First-principles data

At the DFT-HSE06 level, the CdScCsBr6(11-20) surface (space group P312) (thickness t = 3.5 Å) shows an ionization energy of 7.2 eV. At the SG4 level, Sc2Ca2Sb2P (space group I4/mmm) shows a density of states within about 0.2 eV of the Fermi level of 0.701 states/eV per atom. At the PBEsol+DMFT level, a thin film exposing the (100) face of Ni5Ge (thickness ≈ 11 Å, Pt substituted for the outermost Ni) shows a largest lasting moment of a d shell in the paramagnet of 0.246 μB, a largest instantaneous moment of a d shell of 1.025 μB and a mass enhancement of the quasiparticles of 1.625. At the DFT-HSE06 level, B substituting for C in Mn3SnC (space group Pm-3m) (1 in 7) shows a net spin moment of the cell of 64.86 μB and a largest spin moment on one atom of 3.030 μB. At the DFT-r2SCAN level, a thin film exposing the (101) face of Sn2PdMg2 (thickness ≈ 9 Å, indices referred to the ordered cell, Cd substituted for the outermost Mg) shows a calculated band gap of 0.0 eV. According to DFT (LDA), a Vac_Sr^× center in NiPtSr2O6 (space group R-3) (pure-element reservoirs, 40-atom supercell) (remark: doubtful: it includes the strain energy of another functional's geometry) has a formation energy of 8.6 eV. According to DFT-r2SCAN, the (100) surface of BaSrPtO3 (space group C2/m) (6.5 Å film) has a surface energy of 0.6 J/m². According to optB88-vdW, the NbTiC2(110) surface (space group P4/mmm) (thickness t = 4.4 Å) has a density of states within about 0.2 eV of the Fermi level of 0.392 states/eV per atom. At the r2SCAN+D3(BJ)-ATM level, the RhTi2(110) surface (space group I4/mmm) (thickness t = 8.6 Å) shows a work function of 4.2 eV. According to mBEEF, the (101) surface of WRu5Al4 (space group P4/mmm) (11.7 Å film) has a work function of 4.1 eV. According to HSE03, the SnPb4S4Te(11-20) surface (space group R3m) (thickness t = 8.5 Å) (remark: doubtful: the cells may differ in a second way, such as a distortion that only some of them made, so their differences needn't come from the stated change) has a calculated smallest direct gap of 1.499 eV. At the vdW-DF3-opt1 level, the GaZn2NO2(100) surface (space group Cmc2_1) (thickness t = 9.6 Å) shows an electron affinity of 4.4 eV.